Formula  Symmetry  Case  Method  Remark  Net spin moment of the cell [μB]  Largest spin moment on one atom [μB]
Y3Sc2InN6  P2/m  neutral Y vacancy (site 1 of 2), 24-atom cell  DFT-PBEsol  doubtful  0.454  0.216